Simulation summary

La3Pt4 (R-3), substitutional Ca on the La site, 1 in 12 / r2SCAN meta-GGA / energy of substitution: 0.6 eV
PtCu3 (Pm-3m), Re substituting for Cu, 1 in 24 / BEEF-vdW (remark: doubtful: it includes the strain energy of another functional's geometry) / energy of substitution: 1.4 eV